Computed values

| Formula | Space group | Case | Functional | Remark | Result |
|---|---|---|---|---|---|
| hafnium titanium nitride HfTi4N5 | Immm | - | LAK | - | density of states within about 0.2 eV of the Fermi energy 0.398 states/eV per atom |
| La2Pt2SiGe3 | Amm2 | +3% uniaxial strain along [001] | PBEsol | - | density of states within about 0.2 eV of the Fermi energy 0.367 states/eV per atom; σ (uniaxial, tension positive) 2.945 GPa |
| intermetallic Mn5Fe | Cm | +1.6% equibiaxial strain in (100), other strain components zero | r2SCAN+rVV10 | - | density of states within about 0.2 eV of the Fermi energy 1.220 states/eV per atom |
| intermetallic Fe4NiGa5 | P4/mmm | - | PBEsol | - | density of states within about 0.2 eV of the Fermi energy 0.933 states/eV per atom; spin polarisation near the Fermi level -62.64 %; largest atomic spin magnetic moment 0.853 μ_B |
| intermetallic Nb2Ti3V4 | P-3m1 | (0001) plane strained biaxially by +1% | r2SCAN+SOC | - | density of states within about 0.2 eV of the Fermi energy 1.136 states/eV per atom; E_strained − E_unstrained 1.839 meV/atom; mean in-plane stress σ∥ (positive = tensile) 1.773 GPa |
| intermetallic Mg2IrRhZn4 | Amm2 | - | vdW-DF-cx | - | density of states within about 0.2 eV of the Fermi energy 0.320 states/eV per atom |
| intermetallic Sc4ZrAg | P4/mmm | (001) plane strained biaxially by +1.6% | HSE06 | - | density of states within about 0.2 eV of the Fermi energy 0.838 states/eV per atom; E_strained − E_unstrained 4.380 meV/atom; mean in-plane stress σ∥ (positive = tensile) 1.742 GPa |
| MnPt4Co5 | P4/m | - | PBEsol+SOC | - | density of states within about 0.2 eV of the Fermi energy 1.398 states/eV per atom; largest atomic spin magnetic moment 2.999 μ_B; magnitude of the largest atomic orbital magnetic moment 0.096 μ_B |
| gold indium antimonide Au6InSb | Pmm2 | uniaxially strained by +3% along [100], zero transverse strain | r2SCAN | doubtful: the k-mesh, or the interpolation on it, may be too coarse | density of states within about 0.2 eV of the Fermi energy 0.294 states/eV per atom |
| MgZnSiAl2 | I4mm | uniaxially strained by +3% along [110], zero transverse strain | vdW-DF2 | - | density of states within about 0.2 eV of the Fermi energy 0.324 states/eV per atom |
| barium calcium nitride BaCaN4 | C2 | +3% shear deformation between [001] and [010] | HSE06 | - | density of states within about 0.2 eV of the Fermi energy 0.323 states/eV per atom |
| NbSe | P63/mmc | on the lattice of NbS | r2SCAN+rVV10 | - | density of states within about 0.2 eV of the Fermi energy 0.591 states/eV per atom; mean Fermi velocity ⟨vF⟩ 5.642 10⁵ m/s |